Calculated properties

Calculations on a neutral vacancy on the Ba sublattice (V_Ba) (site 2 of 2) in Ba8AgAs5 (No. 82) (28-atom cell, from the pure elements) with LAK (remark: doubtful: it includes the strain energy of another functional's geometry) yield a formation energy E_f of 2.2 eV.
With r2SCAN+SOC, we obtain for a neutral vacancy on the N sublattice (V_N) (next to 5 Mo and 1 Ti) in Ti5Mo3N4 (No. 25) (24-atom cell, from the pure elements) (remark: doubtful: it includes the strain energy of another functional's geometry) a formation energy E_f of 1.8 eV.
With SCAN, we obtain for neutral antisite Al on the Na sublattice (Al_Na) in NaAlSi (No. 129) (24-atom cell, from the pure elements) (remark: doubtful: it includes the strain energy of another functional's geometry) a formation energy E_f of 1.7 eV.
With DFT (PBEsol), we obtain for a neutral vacancy on the Zr sublattice (V_Zr) in ordered Zr0.25Ti0.75Au (No. 99) (32-atom cell, from the pure elements) a formation energy E_f of 3.1 eV.
With r2SCAN+D3(BJ), we obtain for the neutral H interstitial (H_i) in Mg2Ga2S5 (No. 164) (36-atom cell, from the pure elements) a formation energy E_f of 2.0 eV.
With PET-OMat-S (machine-learned potential), we obtain for a neutral Sb vacancy (8-fold site) in RbMg4Sb3 (R-3m) (32-atom cell, from the pure elements) a formation energy E_f of 2.6 eV.
Calculations on a neutral vacancy on the Ga sublattice (V_Ga) in SrGa2Al6 (No. 123) (36-atom cell, from the pure elements) with WC (remark: doubtful: it includes the strain energy of another functional's geometry) yield a formation energy E_f of 0.9 eV.
Calculations on neutral antisite Si on the Pd sublattice (Si_Pd) in Pd2Ni3GeSi3 (No. 38) (36-atom cell, from the pure elements) with DFT (r2SCAN) yield a formation energy E_f of 2.0 eV.
Calculations on neutral antisite Ga on the As sublattice (Ga_As) (site 2 of 8) in ordered In0.5Ga0.375Al0.125As (No. 6) (32-atom cell, from the pure elements) with SOGGA (remark: doubtful: it includes the strain energy of another functional's geometry) yield a formation energy E_f of 1.8 eV.
With DFT (PBEsol), we obtain for the neutral N interstitial (N_i) in Sr8PtBi5 (No. 82) (28-atom cell, from the pure elements) a formation energy E_f of -0.2 eV.
With DFT (r2SCAN), we obtain for a neutral La vacancy in LaScGa2 (P4/mmm) (32-atom cell, from the pure elements) a formation energy E_f of 1.6 eV.
With DFT (r2SCAN), we obtain for a neutral vacancy on the Nb sublattice (V_Nb) in NbWMo2Si8 (No. 123) (48-atom cell, from the pure elements) a formation energy E_f of 4.7 eV.
With MACE-MPA-0 (machine-learned potential), we obtain for neutral antisite N on the As sublattice (N_As) (next to 3 Al and 1 In) in InAl2N2As (No. 8) (36-atom cell, from the pure elements) a formation energy E_f of -1.7 eV.
With DFT-LDA, we obtain for the neutral H interstitial (H_i) in ordered Ga0.875Al0.125P (No. 6) (32-atom cell, from the pure elements) (remark: doubtful: it includes the strain energy of another functional's geometry) a formation energy E_f of 1.5 eV.
With DFT (PBEsol), we obtain for a neutral Fe vacancy in Fe2Ni7 (P-62m) (27-atom cell, Ni-rich) a formation energy E_f of 1.3 eV.
Calculations on a neutral vacancy on the Al sublattice (V_Al) in CaIrGaAl (No. 160) (52-atom cell, from the pure elements) with DFT (r2SCAN) yield a formation energy E_f of 2.5 eV.